First-principles data

Compound	Symmetry	System	Method	Remark	Distance from the Rh atom to its nearest neighbour, S (charge -1) [Å]	Displacement of the Rh atom from the lattice site (charge -1) [Å]
3R-MoS2	R3m	Rh on Mo's site	r²SCAN+rVV10	this charge state isn't settled	2.28	0.56